When an O atom (bonded to 2 In and 1 Ga; 2.64 Å from the defect) at interstitial H (charge -1; as H on metal; nearest metals In at 1.9 Å, In at 2.0 Å, Ga at 2.7 Å, Ga at 2.8 Å and Zn at 3.0 Å) in amorphous InGaZnO₄ generated with a cooling rate of 3 K/ps is calculated with r2SCAN meta-GGA (remark: such values missed their lab check; a learned potential made the glass; usually not the lowest form at this charge), the nuclear quadrupole coupling constant C_Q of ¹⁷O is 4.93 MHz and the EFG tensor asymmetry is 0.24.